CsLaO2 (space group R-3m); r2SCAN shifted to the HSE06 gap; ordinary refractive index at 589 nm 1.97; index of refraction for c-polarized light (589 nm) 1.90
AgB2Cl8K (space group R-3, rhombohedral); r2SCAN shifted to the HSE06 gap; ordinary refractive index at 589 nm 1.75; index of refraction for c-polarized light (589 nm) 1.74
Cs2KV2F7 (cesium potassium vanadium fluoride) (space group I4/mmm, tetragonal); r2SCAN+U shifted to the HSE06 gap; ordinary refractive index at 589 nm 1.57; index of refraction for c-polarized light (589 nm) 1.58
CeBi2MnO6 (cerium bismuth manganese oxide) (space group R3, rhombohedral); r2SCAN+U shifted to the HSE06 gap; ordinary refractive index at 589 nm 2.46; index of refraction for c-polarized light (589 nm) 2.44
K3Ru2O6 (potassium ruthenium oxide) (space group R3, rhombohedral); r2SCAN shifted to the HSE06 gap; ordinary refractive index at 589 nm 2.00; index of refraction for c-polarized light (589 nm) 2.62
O5PPuRb (space group C2/c, monoclinic); r2SCAN shifted to the HSE06 gap; n(589 nm) for E ⊥ bc 1.71; refractive index at 589 nm for light polarized along b 1.77; index of refraction for c-polarized light (589 nm) 2.18
AgInAl4Se8 (silver indium aluminum selenide) (space group C2, monoclinic); r2SCAN+rVV10 shifted to the HSE06 gap; index of refraction for c-polarized light (589 nm) 2.59; refractive index at 589 nm for light polarized along b 2.61; real part of the refractive index for E ∥ a at 589 nm 2.63
C2Cr2Li3O14P2 (space group P1, triclinic); r2SCAN+U shifted to the HSE06 gap; 589 nm refractive index along an indicatrix axis inclined at 16° to b 1.47; principal index of refraction at λ = 589 nm with vibration direction 25° from c 1.78; refractive index at 589 nm in a direction 33° from the a axis 1.76
YAgMo2O8 (yttrium silver molybdenum oxide) (space group I-4m2, tetragonal); r2SCAN shifted to the HSE06 gap; ordinary refractive index at 589 nm 2.08; index of refraction for c-polarized light (589 nm) 2.17
Rb4LaNd3Se8 (rubidium lanthanum neodymium selenide) (space group R-3m, rhombohedral); r2SCAN+rVV10 shifted to the HSE06 gap; ordinary refractive index at 589 nm 2.48; index of refraction for c-polarized light (589 nm) 2.31
CaCrMgNaO12Si4 (space group C2, monoclinic); r2SCAN+U shifted to the HSE06 gap; principal index of refraction at λ = 589 nm with vibration direction 29° from c 1.68; refractive index at 589 nm for light polarized along b 1.70; refractive index at 589 nm in a direction 46° from the a axis 1.71
PbMnPtO6 (lead manganese platinum oxide) (space group P-31c, trigonal); r2SCAN shifted to the HSE06 gap; ordinary refractive index at 589 nm 3.51; index of refraction for c-polarized light (589 nm) 3.15
NaInSn2Br6 (sodium indium tin bromide) (space group P1, triclinic); r2SCAN+rVV10 shifted to the HSE06 gap; principal index of refraction at λ = 589 nm with vibration direction 8° from c 2.20; principal refractive index at 589 nm (axis close to the bc-plane normal) 2.24; 589 nm refractive index along an indicatrix axis inclined at 28° to b 2.36
C11H13CuN5O4 (space group P-1, triclinic); r2SCAN+rVV10 shifted to the HSE06 gap; principal index of refraction at λ = 589 nm with vibration direction 41° from c 1.58; principal index of refraction at λ = 589 nm with vibration direction 54° from c 1.81; refractive index at 589 nm in a direction 32° from the a axis 1.85
NiTcBr6 (nickel technetium bromide) (space group P-31m, trigonal); r2SCAN+U+rVV10 shifted to the HSE06 gap; ordinary refractive index at 589 nm 2.42; index of refraction for c-polarized light (589 nm) 2.63
K4O21Te2U5 (space group P-1, triclinic); r2SCAN shifted to the HSE06 gap; 589 nm refractive index along an indicatrix axis inclined at 31° to b 1.90; principal index of refraction at λ = 589 nm with vibration direction 45° from c 1.93; refractive index at 589 nm in a direction 29° from the a axis 1.97